GAM gives trigonal NiCuBi2 in No. 164 a softest optical mode frequency at q = 0 (negative if unstable) of 63.53 1/cm.

DFT (r2SCAN) gives hexagonal La2Cu2GeAl in No. 187 a N(E) within ~0.2 eV of EF of 0.702 states/eV per atom, an intraband plasma frequency ωp (isotropic average) of 3.315 eV, an unscreened plasma energy in the basal plane of 3.868 eV, a free-carrier plasma energy in the c direction of 1.746 eV, a direction-averaged ρλ of 21.41 10⁻¹⁶ Ω m² and a basal-plane ρλ of 16.22 10⁻¹⁶ Ω m².

DFT (PBEsol) gives PdIn2 in I4/mcm (remark: without LO-TO splitting) a maximum zone-center phonon frequency (no LO-TO splitting) of 208 1/cm.

OFR2 gives monoclinic SrAg2 in No. 12 a N(E) within ~0.4 eV of EF of 0.383 states/eV per atom.